r2SCAN+rVV10 predicts that Mg5ZnO6 (space group C2/m) (+1.5% shear strain between [001] and [010]) has a computed electronic band gap of 4.31 eV.